DFT results

crystal & system & theory & remark & result \\
\hline
uncharged 180° domain wall in an NbOI2-type monolayer of NbOI2 & at +4% strain along the metal-oxygen chain axis with the other axis held, started within a pair of chains, two walls per 2 cells & GGA-PBEsol & not checked against measurements; the wall may be at a saddle, and functionals differ widely & wall energy (negative if stripes are preferred) 1.78 meV/Å; peak polar displacement between the walls as a share of the uniform layer's 0.99 \\
uncharged 180° domain wall in an NbOI2-type monolayer of NbOBr2 & started between two pairs of chains, two walls per 4 cells & r2SCAN+rVV10 & not checked against measurements; the wall may be at a saddle, and functionals differ widely & wall energy (negative if stripes are preferred) 0.16 meV/Å; wall width (from the steepest gradient between rows) 4.0 Å; peak polar displacement between the walls as a share of the uniform layer's 1 \\
uncharged 180° domain wall in an SnS-type monolayer of SnS & at +4% strain along the armchair axis with the other axis held, started between two rows, two walls per 6 cells & GGA-PBEsol & not checked against measurements; the wall may be at a saddle, and functionals differ widely & wall energy (negative if stripes are preferred) 21.96 meV/Å; peak polar displacement between the walls as a share of the uniform layer's 0.63 \\
uncharged 180° domain wall in a CuInP2S6-type monolayer of CuInP2S6 & at -2% biaxial strain, started between two rows of mobile ions, two walls per 4 cells & GGA-PBEsol & not checked against measurements; the wall may be at a saddle, and functionals differ widely & wall energy (negative if stripes are preferred) -6.64 meV/Å; wall width (from the steepest gradient between rows) 5.2 Å; peak polar displacement between the walls as a share of the uniform layer's 1 \\
an uncharged 180° domain wall in an SnS-type monolayer of SnTe & at +4% strain along the armchair axis with the other axis held, started between two rows, two walls per 10 cells & GGA-PBEsol & not checked against measurements; the walls overlap; the wall may be at a saddle, and functionals differ widely & wall energy (negative if stripes are preferred) 9.52 meV/Å; peak polar displacement between the walls as a share of the uniform layer's 0.23 \\